First-principles data

DFT (r2SCAN) predicts that Cu substituting for Ir at the coincidence interface of IrAl(110) with Ta-terminated WC-type TaN(0001) (one solute atom per 1.14 nm², matched at 9:16 surface cells, rotated by 5.9°, TaN strained by -0.4% and -4.2%) (remark: not checked against measurements; an idealized interface, with no sites tried inside the TaN; the host has moments that may be an artifact; the conductor would break within itself first) has a free-surface segregation energy from a substitutional site in bulk IrAl (negative if bound) (solute on the IrAl fracture surface) of -0.51 eV.